Calculated properties

* Ru3Rh2CoAl6(001) slab (space group Immm, #71), 6.3 Å slab: HSE03 work function 4.7 eV
* Sn, (110) surface slab, about 8 Å thick, with bismuth in place of the outermost tin: HSE06 computed E_gap 0.0 eV
* CaCu2Ge(10-10) slab (space group P6_3/mmc, #194), 10.7 Å slab: HSE06 work function 3.2 eV
* Ba3SiCl2 (space group Immm): r2SCAN formation enthalpy -1.7 eV atom⁻¹